| crystal | space group | case | expt. | theory | remark | result |
|---|---|---|---|---|---|---|
| SnGe3Si8 | No. 156 | - | - | PBEsol | - | shear modulus (Hill average) 49.01 GPa; Young's modulus (Hill average) 122.1 GPa; elastic constant C11 147.8 GPa; elastic constant C12 50.32 GPa; elastic constant C13 38.52 GPa; elastic constant C33 168.6 GPa |
| RbCaH2F | No. 123 | +1.6% strain along the [100] axis, no transverse cell relaxation | - | r2SCAN | - | static dielectric constant 11.1 |
| SrSnSeO6 | No. 149 | cell parameters taken from SrSnTeO6 | - | HSE06 | without LO-TO splitting | highest zone-center phonon 675 cm-1 |
| tetragonal rutile VO2 | - | - | a = 4.55, c = 2.87 Å (rutile type), density 4.67 g/cm³ (rutile) | r2SCAN | - | lattice constant a 4.540 Å; lattice constant c 2.831 Å; density 4.722 g/cm³; mean distance to the nearest neighbour 1.910 Å |
| CaO | - | +3% uniaxial deformation along [110] | - | rigid-ion Morse (force field) | - | lowest optical phonon at the zone centre (negative if imaginary) 358.0 cm⁻¹ |
| BaSn2 | No. 227 | - | - | PBEsol+D3(BJ) | - | formation energy -0.71 eV/atom |
| ordered NbGa0.5Al1.5 | No. 166 | - | - | PBEsol | - | lowest optical phonon at the zone centre (negative if imaginary) 88.82 cm⁻¹ |
| CoAu3 | No. 166 | - | - | EAM (force field) | - | elastic constant C44 31.30 GPa; Poisson's ratio (Hill average) 0.402; longitudinal speed of sound in a polycrystal 3.591 km/s; transverse speed of sound in a polycrystal 1.456 km/s; elastic Debye temperature 196.5 K |
| PdCu5 | No. 189 | cell parameters taken from PdZn5 | - | HSE06 | - | density of states within about 0.2 eV of the Fermi level 0.264 states/eV per atom |
| ordered Ga0.5Al0.5N | No. 160 | pressurized to 6 GPa | - | evGW0@r2SCAN | - | computed smallest direct gap 4.755 eV |
| Na5InO4 | No. 12 | - | - | HSE06 | - | electron effective mass 0.39 m_e |
| ZrSi2C3 | No. 44 | - | - | B3LYP | - | computed band gap 1.72 eV |